Calculated properties

1. IMgNaTe in P3m1: r²SCAN+rVV10 I NQCC (absolute value) 368 MHz, highest nuclear quadrupole resonance frequency of iodine 110 MHz
2. NaI·2H2O in P-1: r²SCAN+rVV10 mean net atomic charge of Na from Bader analysis 0.88 e, mean net atomic charge of O from Bader analysis -1.25 e, mean net atomic charge of H from Bader analysis 0.59 e, mean net atomic charge of I from Bader analysis -0.74 e
3. Ge3Ir4La2Y in P-4m2: DFT (r2SCAN) La 5d projected DOS at the Fermi level (states/eV per La atom) 0.54, La 4f projected DOS at the Fermi level (states/eV per La atom) 0.074, Y 4d projected DOS at the Fermi level (states/eV per Y atom) 0.52, Ir 5d projected DOS at the Fermi level (states/eV per Ir atom) 0.33, Ge 4s projected DOS at the Fermi level (states/eV per Ge atom) 0.032, Ge 4p projected DOS at the Fermi level (states/eV per Ge atom) 0.32
4. Ba2MgPt in R3m: r²SCAN+rVV10 5p-projected electron count per Ba site in the occupied bands 6.0, Ba 5p-band center vs. E_F (occupied states) -14.41 eV, 5d-projected electron count per Pt site in the occupied bands 9.5, Pt 5d-band center vs. E_F (occupied states) -3.06 eV
5. AmNbO4 in P2/c: DFT (r2SCAN) mean net atomic charge of Am from Bader analysis 2.19 e, mean net atomic charge of Nb from Bader analysis 2.80 e, mean net atomic charge of O from Bader analysis -1.25 e
6. NiPt2Au in R-3m: DFT (r2SCAN) plasma energy ħω_p 6.94 eV, rms band velocity at the Fermi level 7.29 ×10⁵ m/s, product of resistivity and mean free path 7.90 ×10⁻¹⁶ Ω m², smallest principal plasma frequency 5.21 eV, largest principal value of ω_p 7.66 eV, electrical resistivity times electron mean free path (ρ·λ) for transport along the best axis 6.35 ×10⁻¹⁶ Ω m²
7. MgSb4Se7 in P-3m1: r²SCAN+rVV10 modulus of rigidity 22.4 GPa, modulus of elasticity 56.1 GPa, Poisson ratio (ν) 0.25, density 5.63 g cm⁻³, bulk modulus B 34.4 GPa, universal anisotropy 1.1
8. As2BiS3Sc6 in C2/m: DFT (r2SCAN) C44 80.4 GPa, C55 49.8 GPa, C66 49.0 GPa, C15 12.8 GPa, C25 -9.1 GPa, C35 -7.7 GPa
9. Au8Ge2In in C2/m: DFT (r2SCAN) CIELAB lightness L* 88, a* coordinate in CIELAB color space 0.00, b* value 2, metric chroma C*_ab 2
10. C9H12ClN3O4 in P-1: r²SCAN+rVV10 shifted to the HSE06 gap lowest photon energy with direct absorption coefficient α_dir ≥ 1 μm⁻¹ 3.39 eV, computed excess of the optical onset over the energy gap 0.15 eV, lowest photon energy with direct absorption coefficient α_dir ≥ 10 μm⁻¹ 3.43 eV, optical absorption coefficient for vertical transitions at a wavelength of 589 nm 0.00 per μm, ideal solar conversion efficiency of a 0.5 micron thick PV cell without phonon-assisted absorption 1.7 %
11. LiBaPaTe3 in P21/m: r²SCAN+rVV10 unsigned on-site spin magnetic moment (Pa, w/ SOC) 1.32 μB, total spin moment (SOC included) 1.88 μB per formula unit
12. Cl6KPb2Tl in R3: r²SCAN+rVV10 E_form -1.5 eV/atom